Calculated properties

Calculations on mercury sulfide (No. 176) with HSE06 yield a computed band gap of 0.7 eV. Measurements on HgS (hexagonal, P3121) find a band gap of 2.0 eV (300 K). With r2SCAN, we obtain for ZrNi4Rh (No. 216) a plasma frequency of 3.14 eV, a rms Fermi velocity of 2.27 ×10⁵ m/s, a resistivity times mean free path of 12.4 ×10⁻¹⁶ Ω m² and a spin polarisation of current of -8 %. Calculations on CaCo2N2 (No. 140) with r2SCAN yield a mean interband ε2 from 800 to 2500 nm of 20. Calculations on Zr3IrGa3 (No. 63) with r2SCAN yield a states at the Fermi level of 0.56 per eV per atom. With r²SCAN+U, we obtain for Sr2AmMoO6 (No. 14) a net magnetic moment of 0.7 μB/atom. Calculations on TaW3 (No. 123) with r2SCAN yield a states at Fermi level with spin-orbit coupling of 0.33 per eV per atom and a cohesive energy with spin-orbit coupling of 7.67 eV/atom. Calculations on Gd6MnSi2S14 (No. 143) with HSE06 yield a computed band gap of 2.5 eV. Calculations on ZrSbSe (No. 71) with r2SCAN yield a permittivity at 633 nm (ε1) of 5.8 and a permittivity at 633 nm (ε2) of 16.